Crystal, Space group, Case, Functional, Remark, Result
FeCoSi4, R-3m, "(11-20) slab, 5.7 Å thick film", PBE, doubtful, surface energy 1.58 J/m2
CsCl-type TiRu, -, "neutral Ru-site vacancy (VRu), Ti-rich case, periodic cell with 32 atoms", r2SCAN, doubtful: it includes the strain energy of another functional's geometry, formation energy 1.35 eV
Cd2ZnS3, Imm2, "neutral Zn-site vacancy (VZn), 30-atom supercell, referenced to the pure elements", r2SCAN, -, formation energy 4.74 eV
Ta2NbC3, Immm, -, PBEsol, -, "density of states within about 0.4 eV of the Fermi level 0.324 states/eV per atom; Drude plasma energy (mean over directions) 7.453 eV; resistivity times mean free path, ρλ (mean over directions) 7.875 10⁻¹⁶ Ω m²; energy of mixing from TaC and NbC in the Fm-3m structure -4.287 meV/atom"
TiTaSi4, Amm2, "Ge on the Si site (GeSi) (site 4 of 4), doped with 12.5% germanium", r2SCAN, -, density of states within about 0.4 eV of the Fermi level 0.406 states/eV per atom
PtTe2, -, "P on the Te site (PTe) in a sheet, doped with 4.17% phosphorus", r2SCAN, -, height between the outermost atoms 2.909 Å; mean distance from the doped site to its 3 nearest neighbours 2.384 Å; change in area per atom -0.480 %
GeSiO4, P21/c, -, HSE06@PBE, -, calculated widest gap near the Fermi level 4.592 eV; calculated gap between filled and empty levels 4.592 eV
PtAs, P6_3/mmc, -, r2SCAN+rVV10, -, density of states within about 0.4 eV of the Fermi level 0.472 states/eV per atom